{"formula": "Ba4OI6", "sg": "No. 186", "xc": "r²SCAN+rVV10", "specific heat at constant volume at 298 K [J/(g K)]": 0.202}